Calculated properties

We ran DFT (PBEsol) on ordered Sn₀.₅Ge₀.₅ in C2/m (remark: without LO-TO splitting) and found that its highest zone-center phonon is 258 cm⁻¹.